First-principles data

With PBEsol, we obtain for Mg3SnSe2Te2 (space group R3m) (+2.4% biaxial strain in the (11-20) plane) a calculated min. direct gap of 1.176 eV. Calculations on In3Al4As4Bi3 (space group R3m) (at 2 GPa) with HSE06 yield a calculated bandgap energy of 0.00 eV. With SOGGA, we obtain for Hf6NiGa2 (space group P-62m) an average volume per atom of 18.5 Å³ per atom. With PBEsol+DMFT, we obtain for FeCo7 (space group Fm-3m) (-2% biaxial strain in the (001) plane) a max. long-lived d moment (PM state) of 1.637 μ_B, a largest unscreened (instantaneous) d-shell local moment of 2.284 μ_B and a QP mass enhancement of 2.246. Calculations on CoIr2In3 (space group P-3m1) with r2SCAN yield a net magnetic moment μ of 0.24 μB/atom. Calculations on Cu2CoI4 (space group Fmm2) with SCAN0 yield a maximum site-projected spin moment of 2.653 μ_B. With PBEsol, we obtain for InAlS3 (space group P63/mmc) (-2% biaxial strain in the (10-10) plane) (remark: doubtful) an average high-frequency dielectric constant of 7.645 and an orientationally averaged refractive index in the long-wavelength limit of 2.765. With PBEsol, we obtain for Na2Li2MgZnTe4 (space group Cm) (+3.6% uniaxial strain along [010], other dimensions held) a me* of 0.15 m₀.